Calculated properties

Compound & Symmetry & System & Functional & Energy relative to the unstrained cell [meV/atom] & Uniaxial stress, positive in tension [GPa] \\
\hline
HfZrTiSe$_6$ & Cm, No. 8 & ε_[100] = -1%, uniaxial & r2SCAN+D3(BJ) & 0.942 & -1.169 \\